Calculated properties

Within r²SCAN, tetragonal Al3 Ga1 Li4 Se8 in #119 is found to have a mixing energy relative to LiGaSe2 and LiAlSe2 in the P-4m2 structure of 0.424 meV/atom.